Computed values

| compound | space group | method | volume at room temperature from a machine-learned potential including vibrational effects [A^3/atom] |
|---|---|---|---|
| Cd9Te7Se2 | P-4m2 | a learned potential, at 300 K with vibrations, on a structure that the potential relaxed and DFT didn't | 32.76 |
| Ni2GeSi | Pmn2_1 | a learned potential, at 300 K with vibrations, on a structure that the potential relaxed and DFT didn't | 12.67 |
| Ti5N4 | I4/m | a learned potential, at 300 K with vibrations, on a structure that the potential relaxed and DFT didn't | 10.50 |
| Y2Ni2O7 | Fd-3m | a learned potential, at 300 K with vibrations, on a structure that the potential relaxed and DFT didn't | 10.79 |